Calculated properties

DFT (PBEsol) run on Y2Co6Al3B in P-6m2 (remark: doubtful) finished: magnetic moment = 0.09 μB/atom